Crystal & Space group & System & Method & Remark & Work function φ [eV] & experiment \\
\hline
cubic TiN & Fm3̄m & (375) facet, unreconstructed, vicinal to N-ended (111), lowest-energy edge termination in PBEsol at midway chemical potentials, whose least coordinated atom is N with 3 neighbours, with 1 fewer N atom per period than the crystal and its terraces would have & r2SCAN+rVV10 on rescaled PBEsol geometries & not checked against measurements & 4.78 & TiN (Fm-3m): work function 3.74 eV (approximate value) \\
tetragonal CuAl₂ & I4/mcm & (112) facet, outer planes as cut: Al/Al2Cu2/Al/Al at depths of 0.0/0.7/1.3/2.1 Å, axes: 6.0 × 6.0 × 4.9 Å & r2SCAN+rVV10//rev-vdW-DF2 & not checked against measurements & 4.40 & - \\
orthorhombic ZrSi₂ & Cmcm & (010) facet, outer planes as cut: Si/Zr/Si2/Zr at depths of 0.0/0.8/2.9/5.0 Å, axes: 3.7 × 14.8 × 3.7 Å & rev-vdW-DF2 & not checked against measurements & 4.41 & ZrSi2 (Cmcm): work function 3.8 eV (298 K) \\
Cu(100) with In in a quarter of its top layer & - & - & RPBE & the added element's arrangement is assumed & 4.18 & - \\